First-principles data

Compound	System	Method	Remark	O 1s BE shift (initial state only) vs. mean O BE of the defect-free film [eV]	Initial-state O 1s core-level binding energy shift relative to the same atom in the defect-free structure [eV]
amorphous InGaZnO4 of low density (5.53 g/cm³)	O atom (bonded to 2 Ga and 1 Zn; 3.66 Å from the defect) at interstitial H (charge +1; as a hydroxyl; nearest metals Zn at 2.5 Å, In at 2.6 Å, In at 2.6 Å, In at 2.7 Å and Ga at 2.9 Å)	DFT-r2SCAN	not checked against measurements; a learned potential made the glass; without the cell's charged background, about 0.2 eV higher per unit of positive charge; with the core hole its sign may differ	0.32	0.18